Calculated properties

[HSE06] monoclinic HfO2 (P21/c, #14), Hf-site La next to the H interstitial, net spin 1 μB at charge -1 and 0 μB at charge -2, in a metastable form at charge -1 (remark: one charge is never the lowest (negative U); such barriers missed their lab check, and real ones can be far lower): electron capture barrier Eb (classical, CCD, initial charge state q = -1) = 0.23 eV, nonradiative electron capture barrier in the Marcus approximation, charge state -1 before capture = 0.27 eV
[DD-r2SCAN] hexagonal GaN, gallium–nitrogen divacancy, net spin 1 μB at charge +3 and 2 μB at charge +2 (remark: the spin is unsure; may be a broken-symmetry spin state; such barriers missed their lab check, and real ones can be far lower): classical barrier to hole trapping by the defect in charge state +2, from configuration-coordinate curves = 0.02 eV, hole capture barrier from Marcus theory (initial charge state +2) = 0.01 eV
[HSE06] InGaZnO4 (P2/m), Al on Zn's site next to a vacancy of O, with its cations ordered, on the O site with 3 In + 1 Zn neighbours at a mean 2.12 Å, net spin 0 μB at charge +3 and 1 μB at charge +2 (remark: one charge is never the lowest (negative U); the pair isn't bound at some charges; from an extrapolated curve; such barriers missed their lab check, and real ones can be far lower): electron capture barrier Eb (classical, CCD, initial charge state q = +3) = 0.02 eV, nonradiative electron capture barrier in the Marcus approximation, charge state +3 before capture = 0.03 eV, hole capture barrier from Marcus theory (initial charge state +2) = 0.77 eV
[r²SCAN] α-quartz SiO2, N interstitial, net spin 1 μB at charge 0 and 0 μB at charge -1 (remark: such barriers missed their lab check, and real ones can be far lower): electron capture barrier Eb (classical, CCD, initial charge state q = 0) = 0.11 eV, nonradiative electron capture barrier in the Marcus approximation, charge state 0 before capture = 0.02 eV, hole capture barrier from Marcus theory (initial charge state -1) = 0.37 eV
[HSE06] beta-Si3N4 (P63/m, #176), Si-site C next to the H interstitial, net spin 1 μB at charge 0 and 0 μB at charge -1, in a metastable form at charge 0 (remark: it has rearranged away from the named sites; one charge is never the lowest (negative U); such barriers missed their lab check, and real ones can be far lower): electron capture barrier Eb (classical, CCD, initial charge state q = 0) = 2.34 eV, hole capture barrier from Marcus theory (initial charge state -1) = 0.19 eV
[r²SCAN] c-Si, Pd substitutional next to the H interstitial, net spin 1 μB at charge 0 and 0 μB at charge -1 (remark: the spin is unsure; one vibration describes it poorly; such barriers missed their lab check, and real ones can be far lower): electron capture barrier Eb (classical, CCD, initial charge state q = 0) = 0.00 eV, nonradiative electron capture barrier in the Marcus approximation, charge state 0 before capture = 0.00 eV
[HSE06] beta-Ga2O3 (C2/m), Mg on Ga's site, on the Ga site with 6 O neighbours at a mean 2.00 Å, net spin 1 μB at charge 0 and 0 μB at charge -1 (remark: the carrier changes its orbital on the way; the host also self-traps holes; this level is far from its measurements; from an extrapolated curve; such barriers missed their lab check, and real ones can be far lower): classical barrier to hole trapping by the defect in charge state -1, from configuration-coordinate curves = 0.02 eV, hole capture barrier from Marcus theory (initial charge state -1) = 0.04 eV